Simulation summary

tetragonal Mo₂ReGaGe₅ (I4mm) / r2SCAN / crystal density 10.09 g cm⁻³ / energy above the lowest-energy combination of other phases 48 meV atom⁻¹ / cohesive energy 4.63 eV atom⁻¹ / N(EF) 0.13 per eV per atom
orthorhombic CrMoBr₂Cl₄ (Fdd2) / r2SCAN+U+rVV10 / calculated Eg (direct) 2.10 eV